With HSE06-D3(BJ)//r2SCAN+rVV10, we obtain for the reaction H* + H* → H2(g) (recombinative desorption) at the two atoms of one dimer (Si-H and Si-H) on otherwise bare Si(001)-(2×1) with one Ge atom immediately beneath the site (A = 2.36 nm² per surface cell) (remark: r2SCAN+rVV10 missed its lab check on barriers) an activation barrier of 2.44 eV and a reverse barrier (from the adsorbed products) of 0.51 eV.

Calculations on the reaction O-H* + Ru(acac)3 → O-Ru(acac)2* + Hacac (Ru(acac)3 = tris(acetylacetonato)ruthenium) at a full inhibitor layer of (dimethylamino)trimethylsilane (bound by SiMe3(NMe2) + H* → SiC3H9* + C2H7N; 0.7 per nm²) on methylated a-SiO2 representing SiOCH, with surface densities of 2.8 nm⁻² for Si-CH3 and 1.4 nm⁻² for OH (A = 1.45 nm² per cell) with optB88-vdW//r2SCAN+rVV10 (remark: not checked against measurements; an unconfirmed saddle; crowded by its periodic images; one patch of a glass that a learned potential made; the slab may have a lower form) yield an activation barrier (from the adsorbed state) of 1.73 eV.

With HSE06-D3(BJ)//r2SCAN+rVV10, we obtain for the reaction PH2(tBu) → PH(tBu)* + H* (PH2(tBu) = (tert-butyl)phosphine) on bare Si(100), with buckled dimers (p(2×2)) (1.18 nm² cell) (remark: r2SCAN+rVV10 missed its lab check on barriers; a lower path may exist) an activation barrier (from the adsorbed state) of 0.66 eV and a transition-state energy (relative to the separated reactants) of -1.34 eV.

Calculations on the reaction ZrCp(NMe2)3 → ZrC11H23N3* (in which the surface's N-Si bond parts; ZrCp(NMe2)3 = (cyclopentadienyl)tris(dimethylamido)zirconium) on amorphous Si3N4 with surface densities of 4.3 NH2 and 4.3 NH per nm² (A = 1.16 nm² per cell) with r2SCAN+rVV10 (remark: this method missed its lab check on barriers; its edge-sharing tetrahedra may be unusually reactive; one patch of a glass that a learned potential made; the slab has a lower form) yield an activation barrier (from the adsorbed state) of 1.59 eV and a transition-state energy (relative to the separated reactants) of 0.49 eV.

Calculations on the etch step (*Ge)(*GeH)2GeF + HF(g) + H2O(g) → (*Ge)(*GeH)GeF2 + *GeH2 + H2O(g) (HF breaking the Ge-Ge chain bond, with H2O as the proton's relay) on Ge(110), with one H on each top Ge atom (1.36 nm² cell) with r2SCAN+rVV10 (remark: this method missed its lab check on barriers) yield an activation barrier (from the adsorbed state) of 2.20 eV, a transition-state energy (relative to the separated reactants) of 1.24 eV and a reverse barrier (from the adsorbed products) of 1.18 eV.